Computed values

tetragonal ordered Mg0.5Cd0.5S (No. 141) by DFT (LDA) -> ΔHf -1.16 eV/atom
tetragonal RbCsS (No. 131) by DFT (r2SCAN) -> ΔHf -1.21 eV/atom
rhombohedral RhFeF6 (No. 148) by BLYP (remark: doubtful: it includes the strain energy of another functional's geometry) -> ΔHf -2.03 eV/atom
hexagonal InZrTi (No. 194) by DFT (r2SCAN) -> ΔHf -0.29 eV/atom
trigonal ordered YIn1.5Ga1.5P4 (No. 156) by SCAN (remark: doubtful: it includes the strain energy of another functional's geometry) -> ΔHf -0.54 eV/atom
orthorhombic ordered In0.2Ga0.6Al0.2Sb (No. 44) by DFT-PBEsol -> ΔHf -0.10 eV/atom
monoclinic ordered Ba0.5Sr0.5LaZn2Si2 (No. 12) by PET-OMat-S (machine-learned potential) -> ΔHf -0.53 eV/atom
tetragonal CuAg2SbSe4 (No. 121) by rMS-RPBEl (remark: doubtful: it includes the strain energy of another functional's geometry) -> ΔHf -0.04 eV/atom